First-principles data

- tetragonal Al5NiCo4 (P4/mmm): r2SCAN + spin-orbit coupling μ_orb of Ni (spins ∥ a) 0.007 μ_B, orbital moment per Ni atom (M ∥ c) 0.001 μ_B
- hexagonal VS (P-6m2): r2SCAN + spin-orbit coupling orbital moment per V atom (M ∥ c) -0.004 μ_B, V orbital moment for magnetization along the b axis -0.004 μ_B